DFT results

r²SCAN+rVV10 gives the reaction [C4H8O]* + Ru(PhEt)(Et-chd) → [C4H8O]Ru(PhEt)* + Et-chd (Ru(PhEt)(Et-chd) = (1-ethyl-1,4-cyclohexadiene)(ethylbenzene)ruthenium) at a full inhibitor layer of butanal (bound by butanal → C4H8O*; 0.9 per nm²) on amorphous Si3N4 surface with 4.3 NH2 nm⁻² and 4.3 NH nm⁻² (lateral cell area: 1.16 nm²) (remark: not checked against measurements; a spectator ligand has slipped on or left its metal; from a constrained structure, not a true saddle; its edge-sharing tetrahedra may be unusually reactive; one patch of a glass that a learned potential made; the constraint may raise the top; the slab has a lower form) a transition-state energy (relative to the separated reactants) of 2.70 eV and an activation barrier (from the adsorbed state) of 3.75 eV.